{"formula": "YMoFe11", "sg": "#44", "xc": "r²SCAN", "g(EF) [per eV per atom]": 0.65}
{"formula": "pyrochlore Gd2Ir2O7", "xc": "r²SCAN", "g(EF) [per eV per atom]": 0.26}